{"compound": "Au", "space_group": "Fm-3m", "system": "Cu on Au's site", "method": "r2SCAN meta-GGA", "Cu Bader charge [e]": 0.44, "atomic magnetic moment of copper [Bohr magnetons]": 0, "Ω_rel [Å³]": -5.0, "minimum Cu-Au distance [Å]": 2.86}
{"compound": "pristine copper (111) substrate", "system": "surface Cu atom (bonded to 9 Cu, and to Ni of the adsorbate; level with the adsorbate-free surface's top heavy atom; one of 3 alike) beside the adsorbed product of the step Ni(CO)4 → Ni(CO)3* + CO*, adsorbed at an areal density of 1.14/nm²", "method": "r2SCAN on r2SCAN+rVV10 geometries", "remark": "the product may have lower forms", "net Bader charge of the copper atom in the ground state [e]": 0.01, "Cu Bader charge (core-hole state, incl. hole charge) [e]": 0.51}
{"compound": "OsAl", "space_group": "#221", "system": "Cu diffusion via vacancies, substituting for Os, as a complex with a vacant Os site", "method": "r2SCAN meta-GGA", "Bader charge on Cu at the saddle point [e]": -0.62, "transition-state copper magnetic moment [Bohr magnetons]": 0, "relaxation volume at the saddle point [Å³]": 1.7, "minimum Cu-Al distance at the transition state [Å]": 2.61, "minimum Cu-Os distance at the transition state [Å]": 2.91}
{"compound": "baddeleyite (ZrO₂)", "system": "Cu_{Zr}, charge -1, atom: Cu with 4 O at 1.82 to 1.91 Å, part of the defect", "method": "r2SCAN meta-GGA", "remark": "the ground state's spin is unsure", "net Bader charge on Cu in the ground state [e]": 1.28}